Computed values

* Hg4Se3Te (Cm): r²SCAN lowest ω_opt(Γ) (< 0 if imaginary) 13.53 cm-1
* Ba3SiS4O (R3m, #160): PBEsol GH 15.59 GPa, aggregate Young's modulus Y (VRH) 41.87 GPa, stiffness matrix element C11 81.69 GPa, stiffness matrix element C12 51.77 GPa, stiffness matrix element C13 27.16 GPa
* EuMn2P2 (P-3m1, #164), constrained to the EuMn2As2 lattice: SOGGA total magnetic moment per atom 2.20 Bohr magnetons per atom
* YScSb2O8 (I-4m2): MACE-MPA-0 (machine-learned potential) formation enthalpy -2.32 eV per atom